Within LAK, W4S5Se3 (Cm) (Cm order with 55% unlike pairs) (remark: doubtful: it includes the strain energy of another functional's geometry) is found to have an energy relative to the Cm ordering with 45% unlike pairs of -4.445 meV/atom.